Relaxed structures from a DFT study of Cu on Al's site in Ga7AlAs8 (F-43m)

They can include metastable forms and reference structures, such as a clean host or a free molecule. Learned potentials proposed many of the starting structures, and made any amorphous part.

A periodic cell (Al7As64CuGa56, charge +1, atomic moments summing to 0.7 μB), relaxed in r2SCAN:
128
Lattice="-11.3396 0 11.3396 0 11.3396 11.3396 -11.3396 11.3396 0" pbc="T T T"
As -1.412 1.417 1.42
As -4.249 4.256 1.414
As -7.08 7.091 1.418
As -9.915 9.928 1.418
Ga -5.667 2.837 2.834
Ga -8.499 5.67 2.836
Ga -11.335 8.504 2.839
As -9.909 12.771 4.25
As -4.248 1.419 4.25
As -7.079 4.261 4.253
As -1.413 4.257 4.251
As -9.916 7.093 4.254
As -4.247 7.094 4.25
As -12.754 9.922 4.254
As -7.08 9.933 4.255
Ga -8.498 2.839 5.666
Ga -2.833 2.837 5.669
Ga -11.339 5.675 5.672
Al -5.666 5.68 5.667
Ga -8.5 8.51 5.67
Al -11.336 11.348 5.672
As -7.082 1.421 7.085
As -9.918 4.257 7.086
As -4.251 4.263 7.08
As -12.759 7.089 7.092
As -7.083 7.095 7.086
As -1.414 7.092 7.084
As -15.59 9.918 7.083
As -9.917 9.936 7.08
As -4.251 9.934 7.084
As -12.755 12.762 7.085
As -7.074 12.791 7.084
As -9.914 15.602 7.081
Ga -11.336 2.835 8.507
Ga -5.663 2.839 8.5
Ga -8.5 5.673 8.502
Ga -2.833 5.67 8.502
Ga -11.334 8.506 8.499
Ga -5.667 8.51 8.503
Ga -14.173 11.337 8.501
Ga -8.495 11.347 8.498
Ga -11.338 14.174 8.502
As -9.913 1.417 9.919
As -12.736 4.255 9.937
As -7.082 4.258 9.921
As -15.58 7.088 9.916
As -9.917 7.096 9.918
As -4.25 7.093 9.92
As -18.418 9.922 9.919
As -12.754 9.929 9.92
As -7.08 9.937 9.919
As -1.41 9.926 9.921
As -15.589 12.762 9.919
As -9.917 12.768 9.918
As -4.242 12.765 9.921
As -12.753 15.601 9.922
As -7.076 15.599 9.914
As -9.911 18.436 9.917
Ga -14.165 2.835 11.337
Ga -17.003 5.673 11.334
Al -11.336 5.681 11.338
Ga -5.67 5.677 11.342
Ga -19.834 8.503 11.337
Ga -14.174 8.507 11.34
Ga -8.5 8.509 11.333
Ga -2.833 8.505 11.34
Ga -22.672 11.338 11.339
Al -17.003 11.348 11.338
Ga -11.337 11.34 11.339
Al -5.666 11.348 11.337
Ga -19.84 14.177 11.342
Ga -14.173 14.175 11.337
Ga -8.499 14.175 11.34
Al -11.336 17.004 11.338
As -9.931 4.259 12.741
As -12.757 7.096 12.757
As -7.091 7.096 12.755
As -15.593 9.936 12.757
As -9.921 9.93 12.755
As -4.25 9.928 12.752
As -18.423 12.771 12.763
As -12.756 12.769 12.759
As -7.084 12.763 12.755
As -15.593 15.603 12.759
As -9.92 15.603 12.755
As -12.757 18.438 12.762
Ga -14.171 5.671 14.173
Ga -17.004 8.509 14.174
Ga -11.342 8.509 14.175
Ga -19.836 11.346 14.177
Ga -14.178 11.347 14.18
Ga -8.5 11.339 14.174
Ga -22.67 14.178 14.172
Ga -17.026 14.208 14.201
Ga -11.336 14.177 14.178
Ga -19.841 16.983 14.17
Ga -14.19 17.01 14.194
Ga -16.992 19.82 14.185
Ga -14.172 22.669 14.175
As -9.919 7.093 15.582
As -12.757 9.937 15.595
As -7.084 9.92 15.587
As -15.593 12.791 15.601
As -9.918 12.764 15.591
As -12.761 15.603 15.599
As -18.392 15.695 15.618
As -15.645 18.39 15.627
Ga -11.332 5.675 17.003
Ga -14.172 8.51 17.007
Al -11.337 11.348 17.005
Ga -17.006 11.354 17.01
Ga -19.811 14.209 16.99
Ga -14.193 14.205 17.047
Cu -16.996 17 17.012
Ga -19.824 19.817 17.015
Ga -14.194 19.809 17
Ga -17.007 22.671 17.005
As -9.919 9.926 18.42
As -12.754 12.766 18.43
As -15.625 15.686 18.391
As -18.385 18.39 18.373
Ga -14.168 11.344 19.844
Ga -16.964 14.203 19.824
Ga -19.819 17.007 19.824
Ga -14.17 16.966 19.843
Ga -22.67 19.842 19.837
Ga -17.013 19.809 19.822
Ga -19.836 22.669 19.839

A periodic cell (Al7As64CuGa56, charge -2), relaxed in r2SCAN:
128
Lattice="-11.3396 0 11.3396 0 11.3396 11.3396 -11.3396 11.3396 0" pbc="T T T"
As -1.418 1.42 1.416
As -4.251 4.253 1.407
As -7.087 7.09 1.405
As -9.921 9.923 1.417
Ga -5.664 2.835 2.832
Ga -8.505 5.676 2.832
Ga -2.833 5.667 2.832
As -7.087 9.933 4.249
As -4.252 1.409 4.251
As -7.087 4.254 4.251
As -1.407 4.253 4.25
As -9.931 7.089 4.251
As -4.253 7.088 4.252
As -12.755 9.926 4.259
As -9.923 12.758 4.26
Ga -8.505 2.833 5.673
Ga -2.832 2.834 5.663
Al -5.668 5.669 5.668
Ga -8.504 8.507 5.662
Al -11.338 11.34 5.661
As -7.086 1.408 7.085
As -9.93 4.253 7.086
As -4.252 4.253 7.086
As -12.777 7.086 7.083
As -7.085 7.087 7.084
As -1.406 7.089 7.087
As -15.592 9.899 7.084
As -9.921 9.923 7.083
As -4.25 9.933 7.087
As -12.755 12.757 7.083
As -7.083 12.778 7.083
As -9.899 15.594 7.085
Ga -5.673 2.833 8.505
Ga -8.505 5.666 8.505
Ga -2.832 5.676 8.505
Ga -11.347 8.493 8.491
Ga -5.663 8.507 8.504
Ga -14.185 11.33 8.491
Ga -8.491 11.348 8.491
Ga -11.33 14.186 8.492
As -9.92 1.421 9.919
As -12.755 4.263 9.921
As -7.086 4.253 9.93
As -15.593 7.085 9.897
As -9.922 7.086 9.922
As -4.251 7.088 9.931
As -18.418 9.925 9.921
As -12.759 9.918 9.919
As -7.084 9.923 9.921
As -1.418 9.923 9.92
As -15.593 12.756 9.922
As -9.919 12.759 9.919
As -4.261 12.757 9.923
As -12.755 15.595 9.921
As -7.085 15.594 9.898
As -9.922 18.419 9.922
Ga -11.338 0.003 11.337
Al -11.338 5.663 11.338
Ga -14.187 8.491 11.33
Ga -8.491 8.492 11.347
Al -17.016 11.34 11.338
Ga -11.338 11.338 11.338
Al -5.662 11.34 11.337
Ga -14.184 14.185 11.346
Ga -8.491 14.187 11.33
Al -11.338 17.018 11.337
Ga -19.848 14.171 11.35
Ga -17.006 17.009 11.362
Ga -14.168 19.851 11.35
As -9.922 4.262 12.754
As -12.755 7.085 12.754
As -7.083 7.085 12.778
As -15.593 9.924 12.754
As -9.919 9.918 12.759
As -4.259 9.926 12.754
As -18.416 12.758 12.753
As -12.758 12.757 12.758
As -7.083 12.757 12.755
As -15.59 15.593 12.779
As -9.921 15.595 12.755
As -12.754 18.419 12.754
Ga -17.013 8.508 14.171
Ga -11.33 8.491 14.187
Ga -14.186 11.347 14.185
Ga -8.491 11.33 14.185
Ga -19.849 11.355 14.167
Ga -22.666 14.171 14.167
Ga -17.063 14.212 14.21
Ga -11.346 14.186 14.184
Ga -19.805 16.955 14.21
Ga -14.209 17.067 14.21
Ga -16.952 19.809 14.208
Ga -11.351 19.851 14.168
Ga -14.168 22.669 14.168
As -9.898 7.085 15.593
As -12.755 9.924 15.593
As -7.084 9.899 15.592
As -15.592 12.781 15.592
As -9.922 12.756 15.593
As -12.779 15.594 15.59
As -18.364 15.655 15.653
As -15.653 18.369 15.652
Ga -14.171 8.507 17.013
Al -11.338 11.34 17.016
Ga -17.007 11.362 17.006
Ga -19.806 14.211 16.954
Ga -22.655 17.01 17.008
Cu -17.007 17.012 17.007
Ga -11.362 17.009 17.006
Ga -14.208 19.809 16.953
Ga -17.008 22.655 17.008
Ga -14.21 14.212 17.062
Ga -19.807 19.809 17.063
As -9.922 9.925 18.418
As -12.754 12.758 18.416
As -15.654 15.655 18.363
As -18.364 18.367 18.363
Ga -14.168 11.355 19.848
Ga -16.954 14.211 19.805
Ga -11.351 14.171 19.848
Ga -14.21 16.955 19.804
Ga -19.806 17.065 19.806
Ga -17.063 19.808 19.807
Ga -22.666 19.852 19.849
Ga -19.849 22.669 19.848
Ga -14.168 14.171 22.665
Ga -17.009 17.011 22.654
Ga -19.849 19.852 22.665

A periodic cell (Al3As32CuGa28, charge +2), relaxed in HSE06:
64
Lattice="0 11.3396 0 -11.3396 0 0 0 0 11.3396" pbc="T T T"
Al -0.001 5.687 0.001
Ga -2.819 8.517 0.003
Al -5.65 11.334 0.001
As -7.089 1.422 1.424
As -1.416 1.422 1.415
As -9.914 4.247 1.423
As -4.248 4.267 1.424
As -7.069 7.087 1.425
As -1.413 7.086 1.413
As -9.915 9.919 1.415
As -4.25 9.923 1.413
Ga -8.493 0.004 2.834
Ga -11.33 2.842 2.835
Ga -5.645 2.864 2.847
Ga -8.472 5.69 2.848
Ga -2.848 5.722 2.847
Ga -5.615 8.488 2.846
Ga -0.002 8.516 2.821
Ga -2.819 11.335 2.82
As -1.427 4.268 4.247
As -7.067 9.909 4.248
As -1.415 9.921 4.249
As -9.924 1.411 4.253
As -4.253 1.406 4.25
As -7.064 4.272 4.318
As -4.326 7.01 4.321
As -9.931 7.082 4.25
Ga -2.852 2.867 5.643
Ga -8.469 8.483 5.643
Ga -2.849 8.486 5.615
Al -0.002 11.333 5.649
Ga -5.673 0.007 5.673
Ga -8.495 2.841 5.662
Ga -11.329 5.662 5.673
Cu -5.67 5.666 5.668
As -7.091 1.418 7.089
As -1.427 1.424 7.086
As -9.918 4.245 7.09
As -4.325 4.274 7.068
As -7.062 7.012 7.067
As -1.427 7.087 7.066
As -9.91 9.909 7.087
As -4.249 9.908 7.066
Ga -8.496 0 8.495
Ga -2.834 0.005 8.492
Ga -11.338 2.841 8.494
Ga -5.665 2.839 8.498
Ga -8.496 5.672 8.498
Ga -2.849 5.692 8.474
Ga -11.33 8.502 8.492
Ga -5.643 8.486 8.474
As -9.924 1.414 9.92
As -4.254 1.411 9.923
As -7.091 4.244 9.919
As -1.425 4.247 9.911
As -9.925 7.083 9.923
As -4.25 7.084 9.932
As -7.089 9.91 9.91
As -1.416 9.919 9.912
Ga -11.331 0.006 11.331
Ga -8.496 2.839 11.337
Ga -2.834 2.842 11.331
Ga -5.673 5.662 11.33
Ga -8.493 8.502 11.331

A periodic cell (Al3As32CuGa28, charge +1, net moment 1 μB), relaxed in HSE06:
64
Lattice="0 11.3396 0 -11.3396 0 0 0 0 11.3396" pbc="T T T"
Al -0.001 5.683 0.007
Al -5.653 11.336 0.007
As -7.09 1.426 1.424
As -1.416 1.421 1.407
As -9.91 4.246 1.423
As -4.25 4.269 1.422
As -7.068 7.086 1.421
As -1.415 7.087 1.411
As -9.914 9.919 1.41
As -4.248 9.92 1.409
Ga -8.492 0.002 2.84
Ga -2.822 -0.001 2.823
Ga -11.333 2.843 2.838
Ga -11.338 8.514 2.824
Ga -5.642 2.864 2.86
Ga -8.471 5.693 2.859
Ga -2.846 5.72 2.855
Ga -5.615 8.489 2.854
As -9.924 1.412 4.246
As -1.426 4.262 4.244
As -7.074 9.907 4.245
As -1.414 9.923 4.242
As -4.248 1.405 4.254
As -7.068 4.268 4.308
As -4.32 7.017 4.304
As -9.931 7.086 4.252
Ga -2.848 8.487 5.615
Ga -5.674 0.003 5.674
Ga -8.495 2.84 5.665
Ga -2.841 2.857 5.665
Ga -11.333 5.663 5.675
Cu -5.667 5.668 5.667
Ga -8.48 8.494 5.665
Al 0 11.335 5.653
As -4.32 4.263 7.048
As -7.072 7.016 7.046
As -7.088 1.419 7.089
As -1.418 1.414 7.085
As -9.916 4.248 7.088
As -1.429 7.088 7.066
As -9.92 9.918 7.087
As -4.249 9.906 7.064
Ga -8.495 0.001 8.5
Ga -2.835 0.004 8.498
Ga -11.336 2.842 8.498
Ga -5.652 2.841 8.499
Ga -8.495 5.684 8.497
Ga -2.849 5.68 8.47
Ga -11.331 8.501 8.5
Ga -5.655 8.486 8.47
As -9.923 1.415 9.917
As -4.256 1.407 9.926
As -7.087 4.25 9.91
As -1.424 4.248 9.911
As -9.927 7.079 9.926
As -4.255 7.08 9.912
As -7.087 9.911 9.91
As -1.418 9.918 9.91
Ga -11.33 0.004 11.335
Ga -8.491 2.844 11.334
Ga -2.837 2.845 11.337
Ga -5.671 5.665 11.332
Ga -8.491 8.5 11.337
Ga -2.824 8.511 11.336

A periodic cell (Al3As32CuGa28, net moment 2 μB), relaxed in HSE06:
64
Lattice="0 11.3396 0 -11.3396 0 0 0 0 11.3396" pbc="T T T"
Al -0.001 5.676 0.004
Al -5.66 11.335 0.004
As -7.09 1.422 1.422
As -1.415 1.423 1.41
As -9.914 4.245 1.42
As -4.248 4.267 1.424
As -7.07 7.088 1.424
As -1.409 7.089 1.411
As -9.913 9.92 1.411
As -4.246 9.927 1.41
Ga -2.827 0.002 2.827
Ga -11.338 2.838 2.838
Ga -11.335 8.51 2.828
Ga -5.617 8.485 2.849
Ga -8.497 11.336 2.838
Ga -5.662 2.86 2.851
Ga -8.477 5.673 2.851
Ga -2.851 5.72 2.85
As -1.425 4.266 4.245
As -7.07 9.909 4.246
As -1.412 9.925 4.246
As -9.924 1.411 4.251
As -4.253 1.414 4.254
As -7.063 4.273 4.305
As -4.306 7.03 4.301
As -9.921 7.083 4.253
Ga -2.852 8.482 5.615
Ga -8.495 2.841 5.653
Ga -2.851 2.861 5.662
Ga -11.338 5.665 5.673
Cu -5.665 5.67 5.661
Ga -8.475 8.485 5.663
Ga -5.671 11.337 5.673
Al -0.001 11.334 5.654
As -7.083 1.424 7.084
As -1.419 1.42 7.085
As -9.913 4.254 7.085
As -4.311 4.274 7.061
As -7.061 7.024 7.06
As -1.428 7.09 7.073
As -9.916 9.918 7.086
As -4.245 9.907 7.072
Ga -8.494 0.003 8.494
Ga -2.839 0 8.495
Ga -11.334 2.842 8.493
Ga -5.652 2.84 8.498
Ga -8.495 5.684 8.497
Ga -2.852 5.671 8.476
Ga -11.335 8.497 8.496
Ga -5.664 8.484 8.476
As -9.923 1.414 9.916
As -4.254 1.407 9.927
As -1.419 4.249 9.915
As -7.086 4.251 9.915
As -9.928 7.081 9.927
As -4.248 7.088 9.919
As -7.086 9.917 9.914
As -1.414 9.922 9.91
Ga -11.336 0 11.334
Ga -8.498 2.838 11.331
Ga -2.841 2.841 11.335
Ga -5.67 5.666 11.333
Ga -8.495 8.496 11.335
Ga -2.825 8.511 11.337

A periodic cell (Al3As32CuGa28, charge -1, net moment 1 μB), relaxed in HSE06:
64
Lattice="0 11.3396 0 -11.3396 0 0 0 0 11.3396" pbc="T T T"
As -7.073 1.434 1.414
As -1.408 1.425 1.409
As -9.899 4.259 1.414
As -4.237 4.266 1.416
As -7.067 7.095 1.417
As -1.411 7.087 1.399
As -9.908 9.925 1.406
As -4.245 9.92 1.4
Ga -8.487 0.006 2.83
Ga -2.828 0 2.821
Ga -11.325 2.845 2.832
Ga -11.333 8.506 2.82
Ga -5.654 2.87 2.862
Ga -8.464 5.677 2.862
Ga -2.848 5.721 2.856
Ga -5.611 8.484 2.857
As -9.918 1.413 4.247
As -1.42 4.253 4.239
As -9.915 7.099 4.248
As -7.081 9.911 4.239
As -1.406 9.927 4.238
As -4.234 1.419 4.251
As -7.047 4.287 4.304
As -4.304 7.028 4.294
Ga -8.485 2.849 5.647
Ga -2.851 8.48 5.608
Ga -2.82 2.837 5.696
Ga -11.334 5.666 5.657
Cu -5.656 5.673 5.689
Ga -8.496 8.511 5.695
Al -11.335 11.337 5.66
Ga -5.666 11.336 5.657
As -4.286 4.254 7.004
As -7.08 7.043 7.002
As -7.07 1.427 7.077
As -1.393 1.405 7.086
As -9.907 4.262 7.08
As -1.425 7.085 7.067
As -9.927 9.939 7.085
As -4.245 9.908 7.067
Ga -2.856 5.636 8.45
Ga -5.694 8.474 8.447
Ga -8.489 0.01 8.491
Ga -11.32 2.841 8.493
Ga -5.614 2.853 8.471
Ga -8.481 5.717 8.471
Ga -11.335 8.498 8.492
Ga -2.832 11.337 8.493
As -9.906 1.423 9.92
As -4.25 1.406 9.922
As -7.07 4.262 9.886
As -1.409 4.253 9.907
As -9.926 7.083 9.923
As -4.256 7.076 9.883
As -7.077 9.922 9.907
As -1.41 9.919 9.911
Ga -11.329 0.004 11.331
Ga -2.832 2.84 11.328
Ga -8.476 2.857 11.322
Al -11.334 5.674 11.337
Ga -5.665 5.668 11.325
Ga -8.491 8.5 11.328
Ga -2.835 8.496 11.316
Al -5.656 11.337 11.338

A periodic cell (Al3As32CuGa28, charge -2), relaxed in HSE06:
64
Lattice="0 11.3396 0 -11.3396 0 0 0 0 11.3396" pbc="T T T"
Al -0.003 5.668 0.002
Al -5.667 11.333 0.002
As -7.084 1.413 1.406
As -1.417 1.416 1.416
As -9.923 4.252 1.406
As -4.25 4.251 1.425
As -7.084 7.086 1.426
As -1.416 7.079 1.416
As -9.92 9.919 1.415
As -4.256 9.92 1.416
Ga -8.499 -0.001 2.837
Ga -2.839 -0.001 2.838
Ga -11.337 2.837 2.837
Ga -11.336 8.496 2.838
Ga -5.714 2.859 2.855
Ga -8.476 5.622 2.855
Ga -2.869 5.716 2.868
Ga -5.62 8.467 2.868
As -1.426 4.251 4.25
As -7.085 9.91 4.249
As -9.929 1.407 4.256
As -4.251 1.428 4.25
As -7.031 4.305 4.286
As -4.316 7.02 4.316
As -9.907 7.084 4.251
As -1.416 9.919 4.256
Ga -8.468 2.868 5.606
Ga -2.869 8.468 5.62
Ga -2.856 2.859 5.713
Ga -11.338 5.669 5.666
Cu -5.676 5.66 5.676
Ga -8.476 8.479 5.712
Ga -5.667 11.338 5.666
Al -0.003 11.333 5.667
As -4.287 4.305 7.03
As -7.031 7.048 7.03
As -7.076 1.438 7.076
As -1.407 1.413 7.083
As -9.897 4.259 7.076
As -1.426 7.085 7.084
As -9.922 9.929 7.082
As -4.251 9.911 7.085
Ga -8.489 0.012 8.488
Ga -11.324 2.847 8.488
Ga -5.607 2.868 8.467
Ga -2.856 5.622 8.475
Ga -8.469 5.729 8.468
Ga -11.337 8.499 8.497
Ga -5.713 8.48 8.475
Ga -2.837 11.338 8.498
As -9.916 1.42 9.915
As -4.256 1.406 9.928
As -7.076 4.259 9.896
As -1.406 4.252 9.921
As -9.93 7.08 9.928
As -4.252 7.084 9.907
As -7.084 9.93 9.921
As -1.417 9.919 9.921
Ga -11.335 0.001 11.335
Ga -8.489 2.847 11.324
Ga -2.838 2.838 11.336
Ga -5.667 5.669 11.337
Ga -8.498 8.498 11.335
Ga -2.84 8.496 11.336

A periodic cell (Al3As32CuGa28, charge +2, net moment 2 μB), relaxed in HSE06:
64
Lattice="0 11.3396 0 -11.3396 0 0 0 0 11.3396" pbc="T T T"
Ga -11.331 0 0
Al -5.655 0.003 0
Al -11.338 5.671 -0.001
Ga -8.49 8.504 0.004
As -7.088 1.426 1.43
As -1.419 1.419 1.411
As -9.909 4.248 1.423
As -4.246 4.259 1.422
As -7.07 7.087 1.433
As -1.409 7.084 1.399
As -9.913 9.924 1.414
As -4.248 9.917 1.412
Ga -2.824 0.008 2.824
Ga -11.326 2.841 2.831
Ga -2.837 5.734 2.842
Ga 0 8.519 2.817
Ga -8.485 11.338 2.84
Ga -5.637 2.859 2.859
Ga -8.468 5.68 2.866
Ga -5.611 8.498 2.857
As -9.927 1.401 4.247
As -1.425 4.254 4.242
As -9.929 7.093 4.245
As -7.075 9.903 4.248
As -1.409 9.928 4.242
As -4.253 1.403 4.254
As -7.066 4.254 4.32
As -4.303 7.016 4.309
Ga -2.841 8.506 5.61
Al -0.001 0.003 5.666
Ga -8.504 2.834 5.662
Ga -2.84 2.848 5.655
Ga -11.333 5.682 5.661
Cu -5.669 5.68 5.66
Ga -8.477 8.49 5.667
Ga -5.672 11.337 5.666
As -4.323 4.259 7.041
As -7.09 1.403 7.084
As -1.427 1.423 7.089
As -9.923 4.238 7.094
As -7.076 7.022 7.058
As -1.431 7.089 7.068
As -9.921 9.915 7.087
As -4.251 9.906 7.065
Ga -8.494 -0.001 8.5
Ga -2.836 0.003 8.493
Ga -11.336 2.833 8.509
Ga -5.667 2.842 8.491
Ga -8.502 5.699 8.5
Ga -2.853 5.68 8.471
Ga -11.332 8.509 8.5
Ga -5.65 8.486 8.47
As -9.922 1.404 9.923
As -4.26 1.409 9.919
As -7.092 4.243 9.917
As -1.43 4.249 9.904
As -9.93 7.086 9.931
As -4.256 7.081 9.916
As -7.087 9.904 9.914
As -1.42 9.924 9.91
Ga -8.495 2.838 11.338
Ga -2.833 2.842 11.33
Ga -5.67 5.681 11.338
Ga -2.822 8.516 11.331

A periodic cell (Al3As32CuGa28, charge +1, net moment 3 μB), relaxed in HSE06:
64
Lattice="0 11.3396 0 -11.3396 0 0 0 0 11.3396" pbc="T T T"
Al -5.669 -0.001 0.003
Al -11.337 5.668 0.004
As -7.088 1.428 1.426
As -1.411 1.422 1.411
As -9.908 4.248 1.424
As -4.248 4.259 1.426
As -7.077 7.087 1.425
As -1.408 7.089 1.405
As -9.914 9.924 1.413
As -4.247 9.928 1.404
Ga -8.492 0.004 2.839
Ga -2.824 0.009 2.824
Ga -11.332 2.844 2.838
Ga -11.327 8.512 2.825
Ga -5.605 8.501 2.849
Ga -5.66 2.857 2.857
Ga -8.479 5.676 2.856
Ga -2.835 5.731 2.85
As -1.425 4.26 4.243
As -7.075 9.91 4.243
As -1.414 9.923 4.239
As -9.925 1.411 4.253
As -4.253 1.409 4.252
As -7.065 4.271 4.32
As -4.304 7.033 4.293
As -9.927 7.082 4.251
Ga -2.842 8.493 5.615
Al -11.334 0 5.657
Ga -8.494 2.841 5.671
Ga -2.845 2.852 5.655
Cu -5.655 5.68 5.663
Ga 0 5.676 5.675
Ga -8.484 8.49 5.655
Ga -5.66 11.336 5.675
As -7.088 1.411 7.089
As -1.425 1.416 7.083
As -9.925 4.247 7.088
As -4.309 4.258 7.051
As -7.078 7.027 7.05
As -1.435 7.087 7.072
As -9.919 9.911 7.085
As -4.249 9.9 7.07
Ga -8.499 0.001 8.5
Ga -11.336 2.837 8.498
Ga -5.638 2.84 8.504
Ga -8.496 5.697 8.503
Ga -2.856 5.66 8.47
Ga -5.675 8.479 8.469
Ga 0 8.499 8.495
Ga -2.837 11.335 8.493
As -9.927 1.41 9.918
As -4.253 1.4 9.928
As -7.094 4.243 9.914
As -1.421 4.247 9.915
As -9.934 7.082 9.928
As -4.249 7.086 9.909
As -7.088 9.915 9.914
As -1.416 9.92 9.909
Ga -8.501 2.834 11.336
Ga -2.833 2.84 11.335
Ga -5.652 5.684 11.338
Ga -8.496 8.504 11.335
Ga -2.823 8.512 11.334
Ga -11.338 11.336 11.335

A periodic cell (Al3As32CuGa28, charge +2), relaxed in DD-RSH-CAM with forces of up to 0.11 eV/Å left:
64
Lattice="0 11.3396 0 -11.3396 0 0 0 0 11.3396" pbc="T T T"
Al -0.001 5.686 0.001
Ga -2.819 8.517 0.003
Al -5.65 11.334 0.001
As -7.088 1.418 1.419
As -1.416 1.423 1.416
As -9.918 4.248 1.418
As -4.246 4.269 1.427
As -7.067 7.089 1.427
As -1.408 7.085 1.408
As -9.915 9.919 1.415
As -4.251 9.927 1.408
Ga -8.492 0.003 2.835
Ga -11.331 2.844 2.836
Ga -5.647 2.861 2.844
Ga -8.475 5.688 2.844
Ga -2.849 5.73 2.848
Ga -5.607 8.487 2.848
Ga -0.001 8.515 2.821
Ga -2.82 11.335 2.82
As -4.252 1.406 4.25
As -1.429 4.27 4.245
As -9.93 7.083 4.25
As -7.065 9.907 4.246
As -9.928 1.406 4.254
As -7.07 4.266 4.308
As -4.33 7.006 4.325
As -1.41 9.925 4.251
Ga -2.849 2.864 5.645
Ga -8.472 8.486 5.645
Ga -2.85 8.485 5.607
Al -0.002 11.334 5.649
Ga -5.672 0.007 5.673
Ga -8.497 2.84 5.66
Ga -11.329 5.663 5.673
Cu -5.679 5.657 5.677
As -7.091 1.419 7.089
As -1.422 1.42 7.085
As -9.917 4.246 7.09
As -4.314 4.268 7.073
As -7.068 7.022 7.073
As -1.429 7.089 7.065
As -9.915 9.915 7.085
As -4.247 9.906 7.064
Ga -8.495 0.001 8.495
Ga -2.835 0.004 8.491
Ga -11.336 2.841 8.494
Ga -5.662 2.837 8.5
Ga -8.498 5.675 8.5
Ga -2.846 5.691 8.476
Ga -11.331 8.502 8.491
Ga -5.644 8.489 8.476
As -9.924 1.413 9.92
As -4.255 1.406 9.927
As -7.091 4.245 9.919
As -1.42 4.248 9.915
As -9.929 7.082 9.927
As -4.25 7.085 9.932
As -7.087 9.915 9.915
As -1.416 9.919 9.912
Ga -11.331 0.005 11.331
Ga -8.496 2.839 11.335
Ga -2.834 2.844 11.332
Ga -5.673 5.663 11.33
Ga -8.492 8.502 11.332

A periodic cell (Al3As32CuGa28, charge +1, net moment 1 μB), relaxed in DD-RSH-CAM with forces of up to 0.11 eV/Å left:
64
Lattice="0 11.3396 0 -11.3396 0 0 0 0 11.3396" pbc="T T T"
Al -0.001 5.683 0.007
Al -5.654 11.336 0.007
As -7.089 1.422 1.418
As -1.416 1.421 1.407
As -9.914 4.247 1.417
As -4.248 4.27 1.424
As -7.067 7.088 1.423
As -1.411 7.086 1.406
As -9.914 9.919 1.41
As -4.249 9.924 1.404
Ga -8.491 0.002 2.84
Ga -2.822 -0.001 2.823
Ga -11.334 2.844 2.838
Ga -11.338 8.514 2.824
Ga -5.644 2.861 2.856
Ga -8.474 5.691 2.855
Ga -2.847 5.727 2.856
Ga -5.609 8.489 2.854
As -9.929 1.407 4.248
As -1.428 4.264 4.243
As -7.073 9.905 4.243
As -1.41 9.928 4.244
As -4.248 1.405 4.253
As -7.073 4.262 4.298
As -4.323 7.013 4.308
As -9.931 7.087 4.251
Ga -2.849 8.486 5.608
Ga -5.674 0.003 5.673
Ga -8.497 2.838 5.663
Ga -2.839 2.855 5.666
Ga -11.333 5.663 5.674
Cu -5.675 5.66 5.674
Ga -8.482 8.496 5.666
Al 0 11.335 5.654
As -7.088 1.42 7.089
As -1.414 1.411 7.085
As -9.916 4.248 7.088
As -4.311 4.26 7.055
As -7.076 7.025 7.054
As -1.431 7.09 7.065
As -9.924 9.923 7.086
As -4.247 9.905 7.062
Ga -8.494 0.003 8.5
Ga -2.836 0.003 8.497
Ga -11.334 2.842 8.498
Ga -5.65 2.839 8.501
Ga -8.497 5.686 8.499
Ga -2.846 5.679 8.473
Ga -11.332 8.501 8.499
Ga -5.656 8.49 8.473
As -9.924 1.414 9.917
As -4.257 1.403 9.931
As -1.419 4.25 9.915
As -7.087 4.25 9.909
As -9.932 7.078 9.931
As -4.255 7.08 9.912
As -7.085 9.916 9.914
As -1.418 9.918 9.909
Ga -11.33 0.004 11.335
Ga -8.491 2.844 11.332
Ga -2.837 2.847 11.338
Ga -5.67 5.666 11.333
Ga -8.49 8.5 11.337
Ga -2.825 8.51 11.335

A periodic cell (Al3As32CuGa28, net moment 2 μB), relaxed in DD-RSH-CAM with forces of up to 0.10 eV/Å left:
64
Lattice="0 11.3396 0 -11.3396 0 0 0 0 11.3396" pbc="T T T"
Al -0.002 5.676 0.004
Al -5.661 11.335 0.004
As -7.089 1.419 1.416
As -1.416 1.423 1.41
As -9.917 4.247 1.415
As -4.246 4.268 1.425
As -7.069 7.089 1.425
As -1.405 7.088 1.407
As -9.913 9.919 1.411
As -4.248 9.931 1.406
Ga -2.827 0.002 2.827
Ga 0.001 2.839 2.838
Ga -5.662 2.857 2.848
Ga -8.479 5.673 2.847
Ga -11.334 8.509 2.828
Ga -5.611 8.485 2.849
Ga -8.497 11.336 2.839
Ga -2.851 5.725 2.85
As -1.426 4.267 4.244
As -7.069 9.908 4.244
As -1.408 9.929 4.247
As -9.929 1.406 4.252
As -4.252 1.414 4.253
As -7.068 4.268 4.296
As -4.309 7.027 4.304
As -9.921 7.084 4.252
Ga -2.852 8.482 5.609
Ga -8.497 2.839 5.651
Ga -2.848 2.859 5.663
Ga -11.338 5.665 5.673
Cu -5.672 5.663 5.669
Ga -8.477 8.487 5.663
Ga -5.671 11.337 5.673
Al -0.002 11.334 5.655
As -7.083 1.425 7.084
As -1.414 1.416 7.083
As -9.912 4.253 7.084
As -4.303 4.27 7.067
As -7.065 7.033 7.066
As -1.429 7.092 7.071
As -9.919 9.923 7.085
As -4.243 9.906 7.07
Ga -8.494 0.005 8.494
Ga -2.839 -0.001 8.494
Ga -11.332 2.842 8.493
Ga -5.65 2.838 8.5
Ga -8.497 5.686 8.499
Ga -2.848 5.671 8.479
Ga -11.336 8.496 8.495
Ga -5.664 8.487 8.478
As -9.923 1.413 9.916
As -4.256 1.403 9.932
As -7.086 4.251 9.913
As -1.414 4.25 9.918
As -9.932 7.08 9.932
As -4.248 7.088 9.92
As -7.085 9.922 9.918
As -1.414 9.921 9.91
Ga -11.336 0 11.334
Ga -8.497 2.838 11.329
Ga -2.841 2.842 11.336
Ga -5.67 5.666 11.333
Ga -8.494 8.495 11.336
Ga -2.825 8.51 11.336
